Formula; Symmetry; Case; Theory; Remark; Result
Fe2GaV3O12; P-1; -; r2SCAN+U; -; "maximum on-site magnetic moment 3.99 Bohr magnetons; spontaneous magnetization 0.00 T; energy of the lowest non-ferromagnetic order relative to the ferromagnetic state -8 meV per magnetic atom"
tetragonal Lu1 O3 Si1; P41212, tetragonal; -; r2SCAN; -; average volume per atom 12.2 A^3/atom
monoclinic Ba4 O10 Sn3; C2/c, monoclinic; -; r2SCAN; -; calculated smallest direct band-gap energy E_g,dir 3.04 eV
BaUO4; Pbcm; -; r2SCANh; -; magnetic moment 0.00 Bohr magnetons per atom
trigonal Ba1 Ca1 Te2; P-3m1, trigonal; -; r2SCAN+rVV10; -; calculated band gap 1.63 eV
monoclinic As1 Nd1 O4; P21/c, monoclinic; -; PBEsol; -; E_g (PBEsol, f bands excluded, Hubbard-I valence) 4.2 eV
Ag3As; Pmmn; (101) surface, slab: large; the study of adsorption in BEEF-vdW (on RPBE's structures); -; BEEF-vdW ensemble uncertainty in the S adsorption energy 0.17 eV
monoclinic Hf1 In2 Mg1 Se4; P2/m, monoclinic; -; r2SCAN+rVV10; -; heat of formation -1.03 eV atom⁻¹
Ba3MgGe2O8; P-3; -; r2SCAN; -; heat of formation -2.68 eV atom⁻¹
orthorhombic Ba1 Ga1 Lu1 Se4; Pnma, orthorhombic; -; r2SCAN+rVV10; -; "ρ_calc 5.28 g/cm³; ΔE vs. competing phases 75 meV/atom; cohesion energy 4.62 eV atom⁻¹"
orthorhombic Al5 N9 Sn7 Ti18; Amm2, orthorhombic; -; r2SCAN; -; heat of formation -1.12 eV atom⁻¹
orthorhombic Nb1 Ni4 Si2 V5; Imma, orthorhombic; -; r2SCAN; -; magnetic moment 0.00 Bohr magnetons per atom
cubic In1 Ni4 Zr1(311) surface; F-43m, cubic; -; r2SCAN; -; specific surface energy 2.00 J m⁻²
monoclinic Al2 S2 Se2 Sn1; C2/c, monoclinic; -; PBEsol; -; "ρ_calc 3.98 g/cm³; ΔE vs. competing phases 53 meV/atom"
orthorhombic Al4 Ra1 Rh1; Pmma, orthorhombic; -; r2SCAN; -; average volume per atom 22.6 A^3/atom
monoclinic Ag2 As4 Na1 Si6 Y7(42-1) surface; Cm, monoclinic; -; r2SCAN; -; specific surface energy 0.88 J m⁻²
triclinic F7 O11 Rb6 Sb1 Te5; P-1, triclinic; -; r2SCAN+rVV10; -; magnetic moment 0.00 Bohr magnetons per atom
tetragonal B1 Li1 Se2; I-42d, tetragonal; -; r2SCAN+rVV10; -; "ρ_calc 4.15 g/cm³; ΔE vs. competing phases 8 meV/atom; cohesion energy 4.00 eV atom⁻¹"
orthorhombic As2 Be1 Si1; Pmc21, orthorhombic; -; HSE06; -; calculated smallest direct band-gap energy E_g,dir 1.54 eV
skutterudite Sn3Ir2S3; R-3, rhombohedral; neutral point defect V_Ir; r2SCAN; -; vacancy-induced change in total magnetic moment 1 Bohr magnetons
cubic As1 Rh1 Se1; P213, cubic; -; r2SCAN; -; average volume per atom 17.7 A^3/atom
Ga3HfSe3S2; P3m1; -; r2SCAN; -; "G 16 GPa; modulus of elasticity in tension 40 GPa"
orthorhombic Ca1 O4 Rh2; Pnma, orthorhombic; -; HSE06; -; calculated band gap 2.77 eV
rhombohedral Bi3 In1 S6; R3m, rhombohedral; point defect H_i; a hydrogen-like model (on r2SCAN+rVV10's band mass); a hydrogen-like estimate; "DD-RSH-CAM depth of the defect's deepest level from the nearer band edge 0.00 eV; E_C − E_D of interstitial hydrogen (DD-RSH-CAM) 0.00 eV"